DFT results

A C atom (in C3H10HfNO2; bonded to 3 H and N) of the adsorbed product of the step O-Hf(NEtMe)2(OH)* + H2O → O-Hf(NEtMe)(OH)2* + HNEtMe (earlier: Hf(NEtMe)4 binds at O-H and loses NEtMe as HNEtMe, then H2O replaces the grafted group's NEtMe with OH, releasing HNEtMe) on α-cristobalite SiO₂(101) with 4.9 Q³ silanols/nm² (0.61 nm⁻² coverage) was studied in HSE06 ΔSCF on r2SCAN+rVV10 geometries (remark: not checked against measurements; the product may have lower forms), where its C 1s CLS referenced to C bonded to 3 H and N in free Hf(NMeEt)4, average of 4 like atoms equals 0.46 eV. A C atom (bonded to H and 2 C; one of 5 alike) of intact adsorbed SiPh(OMe)3 on hydroxylated (1̄11) face of monoclinic-phase HfO₂ bearing 2.3 terminal and 2.3 bridging OH groups per square nanometer (0.76 nm⁻² coverage) was studied in r2SCAN ΔSCF on r2SCAN+rVV10 geometries (remark: not checked against measurements), where its core-level C 1s binding-energy shift (relative to C bonded to H and 2 C in gaseous SiPh(OMe)3, a mean over 5 such atoms) equals -0.76 eV, its initial-state part of the C 1s shift (relative to C bonded to H and 2 C in gaseous SiPh(OMe)3, a mean over 5 such atoms) equals 0.10 eV and its final-state (screening) part of the C 1s shift (relative to C bonded to H and 2 C in gaseous SiPh(OMe)3, a mean over 5 such atoms) equals -0.86 eV.